First-principles data

fcc Cu bicrystal with an asymmetric 52.2° Σ75 boundary (3 -4 0)∥(2 -11 10) and interstitial H at the boundary, site ranked 78 of 151 by stability with a machine-learned interatomic potential (1 = most stable), 1.04 solute atoms/nm² / RPBE (remark: not checked against measurements) / solute energy relative to that at its most favourable site in bulk Cu (negative values indicate a segregation tendency): 0.04 eV